Computed values

| Formula | Case | Theory | Remark | Result |
|---|---|---|---|---|
| reaction H$_2$* → 2 H* on Ru(0001) precovered with 3.1 Me-amd per nm² | 1.59 nm² cell, Me-amd: N,N'-dimethylacetamidinate | harmonic transition-state theory on r2SCAN+rVV10//rev-vdW-DF2 | the same calculation in rev-vdW-DF2 missed its lab check on clean surfaces' barriers; no saddle was found on the path | log10 k$_b$ (s⁻¹ per site, unit coverages) at 300 °C 5.4; log10 of the reactive sticking coefficient at 300 °C, neglecting site blocking by the layer 0.0 |
| surface reaction NH$_3$(ads) + Br(ads) → NH$_2$(ads) + HBr(ads) on Mo(321) bearing 6.3 preadsorbed Br per nm² | in-plane cell area 1.11 nm² | harmonic transition-state theory on RPBE//rev-vdW-DF2 | - | log10 k$_b$ (s⁻¹ per site, unit coverages) at 300 °C 4.7 |
| the reaction Rh(EtCp)(chd)* + O* → Rh(cyclo[C(CHCH3)CHCHCHCH])(chd)* + OH* on Rh(100) | chd: 1,3-cyclohexadiene | harmonic transition-state theory on RPBE//rev-vdW-DF2 | a bond is so stretched that an adsorbate may be little more than its pieces; an adsorbate's ring lies on the surface, and has nearly left its metal | log10 k$_b$ (s⁻¹ per site, unit coverages) at 300 °C -9.6 |